With r2SCAN, we obtain for Au4InSn2Sb [Pmm2] an a-axis lattice constant of 4.008 Å, a lattice parameter b of 4.045 Å, a unit-cell parameter c of 10.85 Å, a theoretical density of 11.91 g cm⁻³ and an average nearest-neighbor distance ⟨dNN⟩ of 2.805 Å. With PBEsol, we obtain for YbMn2Ga2 [I4/mmm] (remark: not the ground state) a theoretical density of 8.398 g cm⁻³, an average nearest-neighbor distance ⟨dNN⟩ of 2.568 Å, an a-axis lattice constant of 3.873 Å, a unit-cell parameter c of 11.13 Å and a Ga-site bond length averaged over the 5 nearest neighbours of 2.474 Å. Calculations on CaAuP [P6_3/mmc] with BLYP yield a formation energy of -0.96 eV atom⁻¹. Calculations on ordered Hf1.5Zr0.5SiTe [P3m1] with r2SCAN yield an elastic modulus C33 of 179.5 GPa, an elastic modulus C44 of 99.12 GPa, a ν (Hill average) of 0.260, a longitudinal sound velocity vl (polycrystalline) of 4.582 km s⁻¹, a transverse sound velocity vt of the polycrystalline aggregate of 2.611 km s⁻¹ and a Debye temperature from elastic wave velocities of 309.7 K.